Calculated properties

compound & space group & system & theory & result & experimental value \\
\hline
trigonal Te & P3221 & - & DFT-PBE & bulk modulus 23 GPa & bulk modulus = 23.02 GPa (hexagonal) \\
monoclinic Y2La4O9 & #12 & +2% (001) biaxial strain & MACE-MPA-0 (machine-learned potential) & energy relative to the unstrained cell 2.504 meV/atom; mean in-plane stress, positive in tension 1.225 GPa & - \\
SnGeBi4Te8 & - & isolated sheet, uniaxial ε = -1% along the shortest lattice translation & DFT-HSE06 & electron affinity 4.11 eV & - \\
monoclinic MgCaCl4 & #12 & +1% axial strain in the [010] direction & PET-OMAD-S+D3(BJ) (machine-learned potential) & lowest optical phonon at the zone centre (negative if imaginary) 74.63 cm⁻¹ & - \\